{"formula": "HfZr3O8", "sg": "I-42m", "case": "Hf_{Zr}⁰ (site 2 of 2), 24-atom cell, μi = μi(pure element)", "xc": "SevenNet-l3i5 (machine-learned potential)", "formation energy [eV]": -0.6}